Simulation summary

With DFT (PBE), we obtain for MgZn2S2Se in P3m1 a volume per atom of 22.3 Å^3/atom.

Calculations on delafossite CuAlO2 in #166 with PBEsol+U+D3 yield an electron effective mass of 0.60 m0.

Calculations on NbW4 in #69 (uniaxially strained by -1% along [010]) with DFT (PBEsol) yield a longest center-to-vertex distance in the Nb coordination polyhedron of 2.808 Å and an average strain perpendicular to the loading direction of 0.311 %.

Calculations on Bi3Sb2Te5 in R-3m (at 6 GPa) with PET-OMat-S (machine-learned potential) yield a volume per atom of 28.6 Å^3/atom.